Computed values

Within r2SCAN+rVV10, hexagonal indium tungsten nitride In2W2N3 [P-6m2, hexagonal] is found to have a bulk elastic modulus of 179 GPa.

Within DFT-r2SCAN, monoclinic CsMg4B3N6 [P21/c, monoclinic] is found to have a bulk elastic modulus of 54 GPa.

Within DFT-r2SCAN, trigonal osmium aluminum silicide Os3AlSi2 [P-3m1, trigonal] is found to have a bulk elastic modulus of 300 GPa.

Nb10Ge7 [P-31m] was studied in DFT-r2SCAN, where its bulk elastic modulus equals 186 GPa.

Co5Ir2Pd8 [I4/m] was studied in DFT-r2SCAN, where its bulk elastic modulus equals 198 GPa.

orthorhombic barium cadmium oxide BaCd2O3 [Immm, orthorhombic] was studied in DFT-r2SCAN, where its bulk elastic modulus equals 103 GPa.

Within DFT-r2SCAN, triclinic KNaAg2Zn2Si2O8 [P1, triclinic] is found to have a bulk elastic modulus of 92 GPa.

rhombohedral rubidium hafnium niobium nitride RbHf7Nb2N10 [R-3m, rhombohedral] was studied in DFT-r2SCAN, where its bulk elastic modulus equals 226 GPa.